Calculated properties

## C<sub>10</sub>H<sub>8</sub>CoN<sub>8</sub>O<sub>2</sub> (space group P-1), (100)-oriented surface, O<sub>2</sub>H<sub>2</sub>-terminated, with H beneath, from the bulk band edges
HSE06 hybrid DFT results
ionization energy: 5.89 eV

## NiPdF6 (space group R-3), (0001) surface, ending in half a plane of Ni over 3 F, from the bulk band edges
HSE06 hybrid DFT results
ionization energy: 11.37 eV